According to DFT-PBEsol, Ca2ScTaO6 (space group R3) has a ρ of 5.42 g/cm3. At the optB86b-vdW level, ZrBrCl4 (space group C2) shows a ρ of 2.69 g/cm3 and an energy relative to the most stable decomposition products of 51 meV/atom. According to r²SCAN+rVV10, ScNi4In (space group F-43m) has a ρ of 8.30 g/cm3, an energy relative to the most stable decomposition products of -60 meV/atom, an E_coh per atom of 4.82 eV atom⁻¹ and a DOS at EF of 0.73 per eV per atom. At the DFT-r2SCAN level, LuRhPtSn (space group F-43m) shows a ρ of 13.62 g/cm3, an energy relative to the most stable decomposition products of 98 meV/atom, an E_coh per atom of 5.55 eV atom⁻¹ and a DOS at EF of 0.53 per eV per atom. According to DFT-PBE, IrBe2Al (space group Fm-3m) has a ρ of 8.86 g/cm3, an energy relative to the most stable decomposition products of 197 meV/atom, an E_coh per atom of 4.94 eV atom⁻¹ and a DOS at EF of 0.35 per eV per atom. According to DFT-r2SCAN, RaMg2N2 (space group I4/mcm) has a ρ of 5.17 g/cm3, an energy relative to the most stable decomposition products of 205 meV/atom and an E_coh per atom of 3.44 eV atom⁻¹. At the DFT-r2SCAN level, KNbO3 (space group Amm2) shows a ρ of 4.59 g/cm3, an energy relative to the most stable decomposition products of -65 meV/atom and an E_coh per atom of 5.94 eV atom⁻¹. In the lab, it shows a density of 4.59 g/cm³ (298 K). At the r²SCAN+rVV10 level, B2O3 (space group P32) shows a ρ of 1.95 g/cm3, an energy relative to the most stable decomposition products of 48 meV/atom and an E_coh per atom of 6.76 eV atom⁻¹. When B2O3 (amorphous) is measured, the density is 1.84 g/cm³ (293 K). When B2O3 (phase not stated) is measured, the cohesive energy is 3145.7 kJ/mol (298 K, standard enthalpy of atomisation). At the DFT-r2SCAN level, KLaF4 (space group I41/amd) shows a ρ of 4.13 g/cm3, an energy relative to the most stable decomposition products of 22 meV/atom and an E_coh per atom of 5.39 eV atom⁻¹. According to r²SCAN+rVV10, BaIn2Te4 (space group I-4) has a ρ of 5.42 g/cm3 and an E_coh per atom of 3.41 eV atom⁻¹. At the r²SCAN+rVV10 level, CsPb2F5 (space group I4/mmm) shows a ρ of 7.17 g/cm3 and an E_coh per atom of 4.10 eV atom⁻¹. At the DFT-r2SCAN level, half-Heusler MgPtSn shows a ρ of 8.99 g/cm3, an energy relative to the most stable decomposition products of -36 meV/atom, an E_coh per atom of 4.28 eV atom⁻¹ and a DOS at EF of 0.41 per eV per atom. At the DFT-r2SCAN level, Ba3BN2I3 (space group Pmm2) shows a ρ of 3.74 g/cm3, an energy relative to the most stable decomposition products of 169 meV/atom and an E_coh per atom of 4.37 eV atom⁻¹. According to DFT-r2SCAN, Li2CuSb (space group F-43m) has a ρ of 5.30 g/cm3, an energy relative to the most stable decomposition products of 27 meV/atom and an E_coh per atom of 2.87 eV atom⁻¹. According to DFT-r2SCAN, Na2Ca(CO3)2 (space group P1) has a ρ of 2.57 g/cm3 and an E_coh per atom of 5.43 eV atom⁻¹. When Na2Ca(CO3)2 (zemkorite) is measured, the density is 2.46 g/cm³ (natural, K-bearing). At the DFT-r2SCAN level, CsPHF5 (space group P1) shows a ρ of 3.41 g/cm3, an energy relative to the most stable decomposition products of 7 meV/atom and an E_coh per atom of 3.93 eV atom⁻¹.